{"formula": "CH3C(O)CHC(CH2)O adsorbed on Mo(321)", "xc": "rev-vdW-DF2", "shortest bond from adsorbate C to surface Mo [Å]": 2.26, "shortest bond from adsorbate O to surface Mo [Å]": 2.06, "longest C-C bond length within the adsorbate [Å]": 1.51, "longest C-O bond length within the adsorbate [Å]": 1.42}
{"formula": "Mo2N(001) slab (β phase, Mo/N termination) with CHC adsorbed", "xc": "rev-vdW-DF2", "shortest bond from adsorbate C to surface Mo [Å]": 2.16, "C-C bond length within the adsorbate [Å]": 1.36, "C-H bond length within the adsorbate [Å]": 1.09}